DFT results

Crystal	Space group	System	Theory	Remark	Result
3C-SiC	-	hafnium at the carbon position, 1E20 defects/cm3 of charge +2, Hf shifted off its lattice site (interstitial-like, adjacent vacancy), phonon scattering by carriers not included	r2SCAN + T-matrix and Boltzmann transport	this method missed its lab check on dopants that give free carriers	mode-averaged phonon scattering rate at 2 THz due solely to defect-induced mass disorder 3.7 ns⁻¹; mode-averaged phonon scattering rate at 3 THz due solely to defect-induced mass disorder 44 ns⁻¹; mode-averaged phonon scattering rate at 4 THz due solely to defect-induced mass disorder 650 ns⁻¹; mode-averaged phonon scattering rate at 6 THz due solely to defect-induced mass disorder 150 ns⁻¹; mode-averaged phonon scattering rate at 8 THz due solely to defect-induced mass disorder 67 ns⁻¹; mode-averaged phonon scattering rate at 12 THz due solely to defect-induced mass disorder 78 ns⁻¹
alpha-Al2O3	-	iron at the aluminum position, neutral charge state, spin moment 5 μB, defect density 1×10²⁰ cm⁻³	PBEsol (partly with r2SCAN force constants) + T-matrix and Boltzmann transport	the same calculation in r2SCAN missed its lab check; leaves out scattering by the defect's spin or reorientation	mode-averaged phonon scattering rate at 2 THz due solely to defect-induced mass disorder 0.10 ns⁻¹; mode-averaged phonon scattering rate at 3 THz due solely to defect-induced mass disorder 0.64 ns⁻¹; mode-averaged phonon scattering rate at 4 THz due solely to defect-induced mass disorder 2.9 ns⁻¹; mode-averaged phonon scattering rate at 6 THz due solely to defect-induced mass disorder 49 ns⁻¹; mode-averaged phonon scattering rate at 8 THz due solely to defect-induced mass disorder 66 ns⁻¹; mode-averaged phonon scattering rate at 12 THz due solely to defect-induced mass disorder 30 ns⁻¹
beta-Ga2O3	C2/m	Cu on Ga's site, octahedral Ga site, neutral, 2 unpaired electrons, 1e20 defects/cm³	PBEsol (partly with r2SCAN force constants) + T-matrix and Boltzmann transport	the same calculation in r2SCAN missed its lab check; leaves out scattering by the defect's spin or reorientation; the longest shear waves are probably too slow	mode-averaged phonon scattering rate at 1 THz due solely to defect-induced mass disorder 0.00073 ns⁻¹
rhombohedral ZnInGaO4	R3m	chromium at the indium position, ordered supercell, q = 0, 3 unpaired spins, defect density 1e20 cm⁻³	PBEsol (partly with r2SCAN force constants) + T-matrix and Boltzmann transport	the same calculation in r2SCAN missed its lab check; leaves out scattering by the defect's spin or reorientation; the real, disordered material conducts heat much less well	mode-averaged phonon scattering rate at 0.5 THz due solely to defect-induced mass disorder 0.0049 ns⁻¹; mode-averaged phonon scattering rate at 1 THz due solely to defect-induced mass disorder 0.073 ns⁻¹; mode-averaged phonon scattering rate at 1.5 THz due solely to defect-induced mass disorder 0.40 ns⁻¹; mode-averaged phonon scattering rate at 2 THz due solely to defect-induced mass disorder 0.89 ns⁻¹; mode-averaged phonon scattering rate at 3 THz due solely to defect-induced mass disorder 10 ns⁻¹; mode-averaged phonon scattering rate at 4 THz due solely to defect-induced mass disorder 19 ns⁻¹
Si	-	substitutional hafnium atom, 1 x 10^20 uncharged defects per cm³, hafnium relaxed away from the ideal site	PBEsol (partly with r2SCAN force constants) + T-matrix and Boltzmann transport	the same calculation in r2SCAN missed its lab check; from a small supercell, whose images affect the defect strongly	mode-averaged phonon scattering rate at 1 THz due solely to defect-induced mass disorder 1.3 ns⁻¹; mode-averaged phonon scattering rate at 1.5 THz due solely to defect-induced mass disorder 13 ns⁻¹; mode-averaged phonon scattering rate at 2 THz due solely to defect-induced mass disorder 210 ns⁻¹; mode-averaged phonon scattering rate at 3 THz due solely to defect-induced mass disorder 83 ns⁻¹; mode-averaged phonon scattering rate at 4 THz due solely to defect-induced mass disorder 50 ns⁻¹; mode-averaged phonon scattering rate at 6 THz due solely to defect-induced mass disorder 58 ns⁻¹
cubic diamond (C)	-	substitutional nitrogen atom, neutral charge state, 1 unpaired electron, defect concentration 1 × 10²⁰ cm⁻³	r2SCAN + T-matrix and Boltzmann transport	this method missed its lab check; leaves out scattering by the defect's spin or reorientation	mode-averaged phonon scattering rate at 4 THz due solely to defect-induced mass disorder 0.0012 ns⁻¹; mode-averaged phonon scattering rate at 6 THz due solely to defect-induced mass disorder 0.0063 ns⁻¹; mode-averaged phonon scattering rate at 8 THz due solely to defect-induced mass disorder 0.022 ns⁻¹; mode-averaged phonon scattering rate at 12 THz due solely to defect-induced mass disorder 0.14 ns⁻¹; mode-averaged phonon scattering rate at 16 THz due solely to defect-induced mass disorder 0.82 ns⁻¹; mode-averaged phonon scattering rate at 24 THz due solely to defect-induced mass disorder 2.8 ns⁻¹
ZnO	-	selenium at the oxygen position, neutral charge state, defect density 1×10²⁰ cm⁻³	HSE06 (partly with r2SCAN force constants) + T-matrix and Boltzmann transport	the same calculation in r2SCAN missed its lab check; the longest shear waves are probably too slow	mode-averaged phonon scattering rate at 0.5 THz due solely to defect-induced mass disorder 0.010 ns⁻¹; mode-averaged phonon scattering rate at 1 THz due solely to defect-induced mass disorder 0.16 ns⁻¹
beta-Si3N4	P6_3/m	antimony at the silicon position, defects of charge +1 at 1 × 10²⁰ cm⁻³, no scattering by free electrons or holes	r2SCAN + T-matrix and Boltzmann transport	this method missed its lab check on dopants that give free carriers; this method makes the pure crystal's conductivity far too high	mode-averaged phonon scattering rate at 2 THz due solely to defect-induced mass disorder 1.9 ns⁻¹; mode-averaged phonon scattering rate at 3 THz due solely to defect-induced mass disorder 19 ns⁻¹; mode-averaged phonon scattering rate at 4 THz due solely to defect-induced mass disorder 76 ns⁻¹; mode-averaged phonon scattering rate at 6 THz due solely to defect-induced mass disorder 190 ns⁻¹; mode-averaged phonon scattering rate at 8 THz due solely to defect-induced mass disorder 90 ns⁻¹; mode-averaged phonon scattering rate at 12 THz due solely to defect-induced mass disorder 66 ns⁻¹
cubic BN	F-43m	silicon at the nitrogen position, defects of charge -1 at 1 × 10²⁰ cm⁻³, no scattering by free electrons or holes	PBEsol (partly with r2SCAN force constants) + T-matrix and Boltzmann transport	the same calculation in r2SCAN missed its lab check on dopants that give free carriers	mode-averaged phonon scattering rate at 3 THz due solely to defect-induced mass disorder 0.031 ns⁻¹; mode-averaged phonon scattering rate at 4 THz due solely to defect-induced mass disorder 0.10 ns⁻¹; mode-averaged phonon scattering rate at 6 THz due solely to defect-induced mass disorder 0.63 ns⁻¹; mode-averaged phonon scattering rate at 8 THz due solely to defect-induced mass disorder 2.6 ns⁻¹; mode-averaged phonon scattering rate at 12 THz due solely to defect-induced mass disorder 32 ns⁻¹; mode-averaged phonon scattering rate at 16 THz due solely to defect-induced mass disorder 59 ns⁻¹